[LAK] BaCaIrAgN (Imma) (remark: doubtful: it includes the strain energy of another functional's geometry): energy of mixing from Ba2IrAgN and Ca2IrAgN in the P4/mmm structure = 72.57 meV/atom